DFT results

Compound; Space group; Case; Method; Electronic density of states near the Fermi level (within about 0.4 eV) [states/eV per atom]
monoclinic Ca₂AuGe₂; No. 12; Sr_Ca (11-fold site), 1 out of 12; PBEsol; 0.311
Pt2Pd5Al; Pbam; -; WC; 1.057